{"formula": "molybdenum cluster containing 4 atoms, supported on aluminum(111)", "case": "lowest-lying isomer found, unreacted with the support", "xc": "RPBE", "remark": "the same calculation in r2SCAN+rVV10 missed its lab check; rests on an intact structure that is metastable against reacting with the surface", "binding energy per atom relative to isolated adatoms (positive = bound) [eV]": 1.31, "single-atom removal energy, referenced to an isolated adatom on the surface [eV]": 1.58, "energy per metal atom referenced to the bulk phase of the metal [eV]": 1.69, "per-atom atomization energy of the supported cluster, to free atoms and the bare surface [eV]": 3.97, "fragmentation energy, N → 2 + 2 atoms, both fragments adsorbed [eV]": 1.63}
{"formula": "amorphous ternary oxide containing indium and gallium in a mole ratio of 1 to 2", "case": "Ga atom (bonded to 4 O; 3.87 Å from the defect) at an O vacancy holding one H (charge -1; as H on metal; the missing O was bonded to 2 In and 2 Ga; nearest metals Ga at 1.9 Å, Ga at 2.4 Å, In at 2.5 Å, In at 2.6 Å and In at 2.7 Å)", "xc": "DFT-r2SCAN", "remark": "not checked against measurements; a learned potential made the glass; metals trap two of the electrons, and in HSE06 such forms are almost never as stable as charge +1; without the cell's charged background, about 0.2 eV higher per unit of positive charge; with the core hole its sign may differ", "initial-state gallium 1s core-electron binding energy minus its mean value in the film without defects [eV]": -0.05, "initial-state Ga 1s core-level binding energy shift relative to the same atom in the defect-free structure [eV]": -0.07}